Computed values

r²SCAN+rVV10 run on Cs2Cu2NbTe4 in C222 finished: n(Cs 5p) per atom summed over filled states = 6.0, cesium 5p band centre (filled states only, Fermi level at zero) = -10.15 eV, n(Cu 3d) per atom summed over filled states = 9.7, copper 3d band centre (filled states only, Fermi level at zero) = -3.46 eV, n(Nb 4d) per atom summed over filled states = 4.3, niobium 4d band centre (filled states only, Fermi level at zero) = -3.24 eV
r²SCAN run on IrRh5Nb4 in P-1, #2 finished: colour parameter L* = 82, colour parameter a* = 0.00, colour coordinate b* = 0.00, chroma C* = 0.00